First-principles data

Task: estimate the r²SCAN+rVV10 result for BaNNi (P4_2/mmc).
Answer: total solar absorptance of a smooth, flat surface 57 %, LSPR quality factor −ε′/ε″ (λ = 633 nm) 0.00 and power reflection coefficient at 633 nm 30 %